Calculated properties

Compound	System	Theory	Remark	Adsorption energy (negative if bound) [eV]
pyridine adsorbed on amorphous SiO2 with 4.1 Si-CH3 per nm²	non-dissociative adsorption, θ = 0.69 nm⁻²	RPBE-D3//r2SCAN+rVV10	not checked against measurements; one small patch, and a learned potential made the glass	-0.56
HBr adsorbed on β-Si3N4(0001) with 6.0 NH2 and 6.0 NH per nm²	coverage 0.67 per nm², intact	RPA+rSE@PBEsol//r2SCAN+rVV10	not checked against measurements; at best metastable, as a reacted form is lower in r2SCAN+rVV10	-0.18